Computed values

| formula | symmetry | case | functional | net spin moment [Bohr magnetons per atom] |
|---|---|---|---|---|
| ZnCoSe2 | P-4m2 | - | HSE06 | 0.00 |
| FeGaO4 | I41md | +1.6% biaxial strain in the (001) plane, other dimensions held | HSE12s | 0.00 |